{"formula": "bare Ta(110) surface", "case": "ordered monolayer of the carboxylic acid C5H10O2 (R-COOH → RCOO* + ½ H2, R = butyl), 3.72 molecules per nm², 2 per cell", "xc": "r2SCAN+rVV10 on rev-vdW-DF2 geometries", "remark": "not checked against measurements; a carboxylate has bent over, and binds through its carbon too", "SAM formation energy per molecule vs the unfunctionalized surface and gas-phase precursor (negative if exothermic) [eV]": -4.11}
{"formula": "amorphous Ga2O3", "case": "O atom (neighbours Ga at 1.86 Å (which has 4 O), Ga at 1.88 Å (3 O), Ga at 1.95 Å (5 O); 2.89 Å from the defect) at an O vacancy holding one H (charge 0; as H on metal; the missing O was bonded to 3 Ga; nearest metals Ga at 1.7 Å, Ga at 2.5 Å, Ga at 2.7 Å, Ga at 3.2 Å and Ga at 3.7 Å)", "xc": "DFT (r2SCAN)", "remark": "a learned potential made the glass; this form is never the stable one in HSE06", "local s spin magnetization inside the PAW sphere [electrons]": 0.009, "p-orbital spin population in the atom's PAW sphere [electrons]": 0.047}
{"formula": "monoclinic HfO2", "sg": "P21/c", "case": "Cr on Hf's site, charge -1, 3 unpaired electrons, no free-carrier scattering, 1e20 defects/cm³", "xc": "HSE06 (partly with r2SCAN force constants) + T-matrix and Boltzmann transport", "remark": "the same calculation in r2SCAN missed its lab check on dopants that give free carriers; the defect's scattering is probably a little low; leaves out scattering by the defect's spin or reorientation; the host's anharmonic force constants fit less well than usual", "average phonon-defect scattering rate at 1.5 THz [ns⁻¹]": 1.3, "average phonon-defect scattering rate at 2 THz [ns⁻¹]": 4.0, "average phonon-defect scattering rate at 3 THz [ns⁻¹]": 28, "average phonon-defect scattering rate at 4 THz [ns⁻¹]": 54, "average phonon-defect scattering rate at 6 THz [ns⁻¹]": 60, "average phonon-defect scattering rate at 8 THz [ns⁻¹]": 100}
{"formula": "α-cristobalite SiO2(101) with a single-silanol density of 4.9 nm⁻²", "case": "band of the bend of OH bonded to Si (the higher in wavenumber of 2 such; one mode per cell) at the reacting site after the step O-H* + SiMe3(OMe) → O-SiMe2(OMe)* + CH4, 1.6 nm² cell", "xc": "r2SCAN+rVV10", "remark": "such values missed their lab check in r2SCAN+rVV10; the product may have lower forms", "harmonic frequency [cm⁻¹]": 1077, "harmonic wavenumber after deuteration (H → D) [cm⁻¹]": 814}
{"formula": "otherwise hydrogen-terminated Si(110) surface", "case": "reaction GeH4(g) → GeH3* + H* (dissociative adsorption) at two top atoms that face each other across a trough (bare Si and bare Si), 1.25 nm² cell", "xc": "transition-state theory on rev-vdW-DF2//r2SCAN+rVV10", "remark": "r2SCAN+rVV10 missed its lab check on barriers; a barrierless path may exist; the saddle may be that of another motion", "log10(rate/s⁻¹) per free site from the gas at 1 Torr, 400 °C": 4.2, "log10(rate/s⁻¹) per free site from the gas at 1 Torr, 600 °C": 3.9, "log10(rate/s⁻¹) per free site from the gas at 1 Torr, 800 °C": 3.7, "log10(rate/s⁻¹) per free site from the gas at 1 Torr, 1000 °C": 3.6}
{"formula": "In-Ga-Zn oxide (amorphous, 10:1:1 metal atomic ratio)", "case": "In atom (bonded to 6 O; 3.62 Å from the defect) at interstitial H (charge +1; as a hydroxyl; nearest metals In at 2.7 Å, In at 2.7 Å, In at 2.7 Å, In at 3.2 Å and In at 3.2 Å)", "xc": "DFT (r2SCAN)", "remark": "such values missed their lab check, which had only other elements; a learned potential made the glass; the structure isn't a minimum in HSE06", "¹¹⁵In quadrupolar coupling constant C_Q [MHz]": -165, "asymmetry ηQ of the quadrupole coupling tensor": 0.74}
{"formula": "WO3 glass", "case": "reaction W-O + H2S → W-SH + H-O of one molecule with one W-O bond, at one 1.7 Å bond picked for a low transition state, with the attacked W bonded to 4 O, and the leaving O to 1 W, with the molecule beside it, before it reacts", "xc": "r2SCAN+rVV10", "remark": "a learned potential made the glass; other bonds change too; its cells are open ones, with large voids", "W–O distance for the scissile bond (attacked to departing atom) [Å]": 1.70, "W(attacked)–S(molecule) distance [Å]": 3.50, "distance between the S of the molecule and the transferred H [Å]": 1.35, "distance d(O–H) between the leaving and transferred atoms [Å]": 4.11}
{"formula": "w-aluminium nitride", "case": "Mg_{Al}-Hf_{Al} associate, in its lowest form at each charge", "xc": "DFT (r2SCAN)", "remark": "not checked against measurements", "charge-state transition level (0/-) referenced to the VBM [eV]": 4.74, "pressure derivative of the (0/-1) level position above the valence-band maximum [meV/GPa]": 12, "pressure coefficient of the (0/-1) transition level relative to the conduction band, as depth below the CBM [meV/GPa]": 30}
{"formula": "amorphous In-Zn oxide (In:Zn = 5:1)", "case": "In atom (bonded to 6 O at 2.10 to 2.29 Å) (the lower in coupling of 2 such), defect-free, quenched sample 6", "xc": "r2SCAN with semicore states", "remark": "such values missed their lab check, which had only other elements; a learned potential made the glass", "¹¹⁵In quadrupolar coupling constant C_Q [MHz]": -156}
{"formula": "OH⁻-mediated Ge–Si bond scission in the SiGe model cluster Ge(SiH3)2F-SiH3 in water", "case": "3 further explicit waters, etchant at 1 mol/L, associative path", "xc": "LC-ωPBE-D3(BJ)/SMD//B3LYP-D4", "remark": "this method missed its lab check; no saddle was found, so a constrained structure stands in for it", "free energy of the second transition state (Ge–Si bond breaking) relative to the isolated reactants at 25 °C [kJ mol⁻¹]": 107.4}
{"formula": "α-Al2O3", "sg": "R-3c", "case": "interstitial Co, charge +2, spin 3/2, about Ci symmetry, nucleus: O with 4 Al at 1.90 to 2.09 Å and 1 Co at 1.98 Å, 1.98 Å from the atom with the most spin, mean of 2 alike", "xc": "hybrid DFT (HSE06)", "¹⁷O HFC principal value Aii (lowest in magnitude) [MHz]": -8.79, "oxygen-17 hyperfine interaction tensor eigenvalue with the middle absolute value [MHz]": -11.5, "largest-magnitude principal value of the ¹⁷O hyperfine tensor [MHz]": -21.4, "A_iso^core(¹⁷O) [MHz]": 2.94}
{"formula": "OsAl", "sg": "Pm-3m, No. 221", "case": "freestanding [110]-oriented nanowire, 1.21 nm in diameter,, 36 atoms per repeat, as Al18Os18, 300 K, current along the wire", "xc": "RPBE on rescaled r2SCAN geometries", "remark": "not checked against measurements; functionals differ widely on its moments", "ballistic-limit conductance (chemical potential shift Δμ = -0.2 eV) [G₀]": 6.41, "ballistic-limit conductance (chemical potential shift Δμ = -0.1 eV) [G₀]": 6.77, "ballistic-limit conductance (chemical potential shift Δμ = +0.1 eV) [G₀]": 4.64, "ballistic-limit conductance (chemical potential shift Δμ = +0.2 eV) [G₀]": 4.58}
{"formula": "diffusion of the substitutional Ti–Ni-vacancy pair along the Σ3 (112)[1-10] STGB of CsCl-type NiAl", "xc": "RPBE", "remark": "not checked against measurements; may depend on the cell's width", "segregation energy of the defect from the NiAl lattice interior (negative = trapped at the boundary) [eV]": -0.63}
{"formula": "Au", "sg": "Fm-3m", "case": "B migration by the interstitial mechanism, under 1 bar each of B2H6 and H2, as if the solution stayed dilute and no compound formed", "xc": "PBEsol + harmonic transition-state theory on rescaled r2SCAN geometries and vibrations", "remark": "the same calculation in r2SCAN missed its lab check on diffusivities; beyond the dilute limit, so only a formal value", "log10 permeability in atoms/(m·s) at 800 °C": 17.9}
{"formula": "cubic perovskite strontium titanium oxide", "case": "K_{Sr} defect, with the pure elements as reservoirs", "xc": "hybrid DFT (HSE06)", "remark": "the perfect host is probably unstable at 0 K; not checked against measurements", "defect formation enthalpy with the Fermi energy at midgap [eV]": 3.74, "most stable charge state with the Fermi level at midgap [e]": -1, "formation energy in the -1 charge state with the Fermi level at the valence band maximum [eV]": 5.40}
{"formula": "amorphous In-Zn-O with In:Zn = 1:2", "case": "O atom (bonded to 1 In and 4 Zn at 2.01 to 2.29 Å), defect-free, quenched sample 6", "xc": "r2SCAN with semicore states", "remark": "such values missed their lab check; a learned potential made the glass", "C_Q(¹⁷O) [MHz]": 1.43}
{"formula": "HfZrO4", "sg": "Pc", "case": "Ge on Hf's site, net spin 0 μB at charge 0 and 1 μB at charge -1", "xc": "HISS", "remark": "one charge is never the lowest (negative U); the host also self-traps holes; such values missed their lab check", "Eem^vert (h⁺ capture, initial q = -1) [eV]": 2.72}
{"formula": "amorphous InGaZnO4", "case": "reaction Ga-O + NH3 → Ga-NH2 + H-O of one molecule with one Ga-O bond, at one 2 Å bond picked for a low transition state, with the attacked Ga bonded to 5 O, and the leaving O to 2 Ga and 2 In at angles of 93°, 100° and 121° to the bond", "xc": "r2SCAN+rVV10", "remark": "a learned potential made the glass; other bonds change too; rough, as the saddle's unstable mode wasn't resolved; the attacked bond doesn't fully break", "ZPE correction to the TS energy (relative to the gas-phase molecule and the empty glass) [eV]": 0.07}
{"formula": "TiB2", "sg": "P6/mmm", "case": "Au migration by the vacancy mechanism, on Ti's site, paired with a vacancy of Ti, rich limits set by the pure elements or spontaneous vacancies, ignoring other compounds", "xc": "PBEsol on r2SCAN geometries", "remark": "the same calculation in r2SCAN missed its lab check; may not be converged with the cell's size; an upper bound; diffusion in real samples may be far faster", "activation energy of diffusion with equilibrium vacancies, Ti-rich [eV]": 10.47, "activation energy of diffusion with equilibrium vacancies, B-rich [eV]": 7.08}
{"formula": "the gas-phase protolysis WOF4 + (CH3)3CNH2 → WO((CH3)3CNH)F3 + HF", "xc": "PBE0-D3(BJ)//ωB97X-D3(BJ)", "remark": "the same calculation in ωB97M-V missed its lab check on transition metals' reaction enthalpies", "ΔrH(298 K) [kJ mol⁻¹]": 18.5}
{"formula": "H_i in a-In-Sn-O (In:Sn = 5:1)", "case": "155-atom sample no. 4", "xc": "r2SCAN + transition-state theory", "remark": "a learned potential made the glass; not checked against measurements", "proton/deuteron diffusivity ratio (100 °C)": 1.0, "proton/deuteron diffusivity ratio (200 °C)": 1.1, "proton/deuteron diffusivity ratio (300 °C)": 1.1, "proton/deuteron diffusivity ratio (400 °C)": 1.1}
{"formula": "amorphous Ga-Zn-O with Ga:Zn = 1:1", "case": "O atom (bonded to 2 Ga and 1 Zn; to 3 Ga without the defect; 3.99 Å from the defect) at interstitial H (charge -1; as a hydroxyl; nearest metals Zn at 2.2 Å, Zn at 2.3 Å, Zn at 2.4 Å, Zn at 2.5 Å and Zn at 2.8 Å)", "xc": "DFT (r2SCAN)", "remark": "not checked against measurements; a learned potential made the glass; metals trap two of the electrons; includes a lasting rearrangement of the glass; without the cell's charged background, about 0.2 eV higher per unit of positive charge; with the core hole its sign may differ", "initial-state oxygen 1s core-electron binding energy minus its mean value in the film without defects [eV]": -0.24, "initial-state ΔBE(O 1s) vs. the same atom without the defect [eV]": -0.15}
{"formula": "α-gallium mononitride", "case": "Mo_{Ga} defect, charge +1, spin 1, about C3v symmetry, nucleus: Ga with 4 N at 1.94 to 1.98 Å, 3.27 Å from the atom with the most spin, mean of 3 alike", "xc": "hybrid DFT (HSE06)", "remark": "the isotropic part lacks core polarization", "isotropic hyperfine parameter a(⁶⁹Ga) [MHz]": 32.0, "anisotropic part (A∥ − a_iso)/2 of the ⁶⁹Ga hyperfine interaction [MHz]": 2.16}
{"formula": "amorphous In-Ga-Zn oxide (In:Ga:Zn = 2:1:1)", "case": "Ga atom (bonded to 5 O; 3.46 Å from the defect) at interstitial H (charge +1; as a hydroxyl; nearest metals Ga at 2.4 Å, Ga at 2.6 Å, Ga at 2.8 Å, In at 3.1 Å and Zn at 3.1 Å)", "xc": "LAK on r2SCAN geometries", "remark": "such values missed their lab check; a learned potential made the glass", "⁷¹Ga quadrupolar coupling constant C_Q [MHz]": 21.2}